Fe1 Ir5 La4 (C2/m) by DFT (r2SCAN) => highest magnetic moment on any atom 2.98 Bohr magnetons, saturation magnetisation μ_0M_s 0.00 T, magnitude of the spin polarisation of the Fermi-level density of states 0.00 %, energy by which FM order is favored over the best competing order -15 meV per magnetic atom
ZnGaAlGeP4 (I-4), Si on P's site by r2SCAN+rVV10 => room-temperature linewidth of the acceptor emission band 0.29 eV, Huang-Rhys factor of the defect 7.8
CsAg2CdAlS4 (P2/c) by r2SCAN+rVV10 => V/N 29.6 Å3/atom
Ag1 O6 V1 W1 (P-1), elements: metals by DFT (r2SCAN) => minimum anti-site pair energy 0.24 eV
O3 Ra1 Ti1 (P4mm), (112) facet by r2SCAN+rVV10 (remark: may be polar) => surface energy 1.34 J/m²
Ca2CuO2I2 (P4/mcc) by r2SCAN+U+rVV10 => barrier height for layer gliding 0.36 meV/Å², interlayer slip barrier (harder-to-shear interface if there are two) 0.36 meV/Å²
Hf3 Lu2 (P2<sub>1</sub>/m) by DFT (r2SCAN) => ΔE<sub>f</sub> 0.05 eV/atom
Be12 Pt1 (I4/mmm) by the RPA on formation and cohesion (on r2SCAN's orbitals) => RPA energy of formation ΔE<sub>f</sub> -0.09 eV/atom, RPA cohesive energy 3.46 eV/atom